Computed values

Calculations on CH3C(O)NCH on Ru(0001) with r2SCAN+rVV10//rev-vdW-DF2 (remark: the same calculation in rev-vdW-DF2 missed its lab check) yield a ΔE_form (ref. CH4(g), NH3(g), H2O(g), H2(g)) of 2.95 eV.